Calculated properties

r²SCAN run on B2O6SrTe (R-3) finished: magnitude of the O quadrupole coupling constant = 4.40 MHz, highest nuclear quadrupole resonance frequency of oxygen = 1.16 MHz
r²SCAN run on intermetallic K2In3 (I4/mmm) finished: calculated Eg = 0.39 eV
r2SCAN+rVV10 run on TlAuSnS3 (thallium gold tin sulfide) (P21/m) finished: ΔE_hull = 55 meV atom⁻¹, cohesive energy per atom = 3.52 eV per atom, mass density = 6.72 g/cm³, ΔEf with SOC = -0.342 eV per atom
r²SCAN run on intermetallic WNi4 (I4/m) finished: bare plasma frequency ωpl = 3.26 eV, root mean square (RMS) electron velocity on the Fermi surface = 2.28 ×10⁵ m/s, resistivity–mean free path product (ρλ) = 12.3 ×10⁻¹⁶ Ω m², smallest intraband plasma frequency = 2.86 eV, Drude plasma energy (maximum over directions) = 3.93 eV, product of bulk resistivity and mean free path (ρ0λ) along the optimal axis = 8.80 ×10⁻¹⁶ Ω m²
r2SCAN+rVV10 run on C12H15F3N4O2Sn (P-1) finished: Vzz(Sn) = -1.61 ×10²¹ V/m², Sn-site field-gradient asymmetry parameter = 0.71
r2SCAN+rVV10 run on intermetallic Ba12Pt5In (C2/m) finished: Vzz(In) = 0.88 ×10²¹ V/m², In-site field-gradient asymmetry parameter = 0.65, magnitude of the In quadrupole coupling constant = 16.4 MHz, highest nuclear quadrupole resonance frequency of indium = 2.64 MHz
r²SCAN run on ZnAl7 (Fm-3m) finished: C11 = 147 GPa, C12 = 64.5 GPa, C44 = 48.9 GPa
r2SCAN+rVV10 run on Ag2Cl3N (C2/m) finished: ⟨q_Bader⟩(Ag) = 0.76 e, ⟨q_Bader⟩(N) = -0.01 e, ⟨q_Bader⟩(Cl) = -0.50 e
r²SCAN run on Hf2Si (dihafnium silicide) (P-62m) finished: bare intraband plasma frequency ħω_p = 3.07 eV, minimum unscreened plasma energy over polarizations = 2.05 eV, lowest plasmon energy ħω_pl = 18.06 eV, opaque-surface solar absorptance α_sol = 45 %, luminous transmittance of a 10 nm thick film = 19 %, width of the energy range where the principal components of Re ε differ in sign = 0.00 eV
r²SCAN run on LaRh2O6 (lanthanum rhodium oxide) (P-31m) finished: atomic volume = 13.3 Å^3/atom
r2SCAN+rVV10 run on TlAgAcBr5 (thallium silver actinium bromide) (C2/c) finished: per-atom electron population of the occupied Ac(5f) states = 0.4, barycentre of the filled part of the Ac 5f band referenced to the valence band edge Ev = -1.56 eV, per-atom electron population of the occupied Br(4p) states = 5.4, barycentre of the filled part of the Br 4p band referenced to the valence band edge Ev = -1.77 eV
r²SCAN run on Ba3N7P3 (P2/c) finished: ⟨q_Bader⟩(Ba) = 1.49 e, ⟨q_Bader⟩(P) = 3.55 e, ⟨q_Bader⟩(N) = -2.16 e
r²SCAN run on F6FrSb (R-3) finished: average QTAIM atomic volume of Fr = 40.6 Å³, average QTAIM atomic volume of Sb = 8.2 Å³, average QTAIM atomic volume of F = 17.1 Å³
r²SCAN run on LaAu2O4 (C2/c) finished: energy separation to the next valence band of the same spin = 1.14 eV
r2SCAN+rVV10 run on Ti4SnTe8 (titanium tin telluride) (R-3m) finished: electronic density of states at the Fermi level N(EF) = 0.56 per eV per atom
r²SCAN run on intermetallic Nd7Co6Al7 (P4/mbm) finished: electronic density of states at the Fermi level N(EF) = 0.43 per eV per atom